DFT results

Task: estimate the DFT (r2SCAN) result for a (201) slab of TlEuMo2O8 in P4/nnc, tetragonal (outermost layer O (out of Mo2O2), subsurface Tl (out of TlEu), O, a half-occupied layer of Mo2O2, O, O, Eu (out of TlEu), O, O, O, Mo2O (out of Mo2O2) and O).
Answer: average surface stress (f_xx + f_yy)/2 (positive in tension) 0.9 N/m

Q: What does DFT (r2SCAN) give for a (001) slab of YSc in Pmma, orthorhombic (outermost layer Y, subsurface Sc)?
A: The average surface stress (f_xx + f_yy)/2 (positive in tension) is 1.0 N/m.

Q: What does DFT (r2SCAN) give for the (110) surface of HfTaCr4 in F-43m (ending in half a plane of Cr over HfTaCr2)?
A: The average surface stress (f_xx + f_yy)/2 (positive in tension) is 3.1 N/m.

Task: estimate the DFT (r2SCAN) result for a (110) slab of MgTe2O5 in Pbcn, orthorhombic (outermost layer O, subsurface Mg).
Answer: average surface stress (f_xx + f_yy)/2 (positive in tension) 0.3 N/m

Task: estimate the DFT (r2SCAN) result for the (010) surface of 6-MnP4 in P-1 (ending in half a plane of P over P).
Answer: average surface stress (f_xx + f_yy)/2 (positive in tension) 1.6 N/m

Task: estimate the DFT (r2SCAN) result for a (10-10) slab of TiVInC in P-3m1, trigonal (outermost layer In (out of TiVIn), subsurface TiV (out of TiVIn) and 2 C).
Answer: average surface stress (f_xx + f_yy)/2 (positive in tension) 1.4 N/m

Q: What does DFT (r2SCAN) give for the (101) surface of CeRh2Ge2 in I4/mmm (ending in Ge over Rh)?
A: The average surface stress (f_xx + f_yy)/2 (positive in tension) is 1.7 N/m.

Q: What does DFT (r2SCAN) give for a (001) slab of Er5Au2Bi in I4/mcm, tetragonal (outermost layer a half-occupied layer of Bi, subsurface 2 Er)?
A: The average surface stress (f_xx + f_yy)/2 (positive in tension) is 0.3 N/m.

Task: estimate the r2SCAN+rVV10 result for a (001) slab of AgCd2AlTe4 in I-42m, tetragonal (outermost layer a half-occupied layer of Cd, subsurface 2 Te).
Answer: average surface stress (f_xx + f_yy)/2 (positive in tension) 0.2 N/m

Task: estimate the DFT (r2SCAN) result for a (110) slab of PaC2 (protactinium dicarbide) in I4/mmm, tetragonal (outermost layer PaC2, subsurface PaC2).
Answer: average surface stress (f_xx + f_yy)/2 (positive in tension) 1.9 N/m

Q: What does DFT (r2SCAN) give for a (010) slab of Eu2Rh5B4 in Fmmm, orthorhombic (outermost layer a half-occupied layer of Eu2Rh, subsurface 2 B)?
A: The average surface stress (f_xx + f_yy)/2 (positive in tension) is 0.8 N/m.

Task: estimate the DFT (r2SCAN) result for the (001) surface of CaRuO3 in Pnma (ending in 2 O over O).
Answer: average surface stress (f_xx + f_yy)/2 (positive in tension) 0.4 N/m

Task: estimate the DFT (r2SCAN) result for a (100) slab of Hf3P2 in Pnma, orthorhombic (outermost layer Hf, subsurface P).
Answer: average surface stress (f_xx + f_yy)/2 (positive in tension) 0.4 N/m

Task: estimate the DFT (r2SCAN) result for a (201) slab of YGa6 in P4/nbm, tetragonal (outermost layer Ga, subsurface Ga and YGa2).
Answer: average surface stress (f_xx + f_yy)/2 (positive in tension) 0.5 N/m

Task: estimate the DFT (r2SCAN) result for a (001) slab of PuSn2 in I4_1/amd, tetragonal (outermost layer Sn, subsurface Pu).
Answer: average surface stress (f_xx + f_yy)/2 (positive in tension) 0.1 N/m

Task: estimate the DFT (r2SCAN) result for the (100) surface of CrCoSi in Pnma (ending in Cr over Co).
Answer: average surface stress (f_xx + f_yy)/2 (positive in tension) -0.8 N/m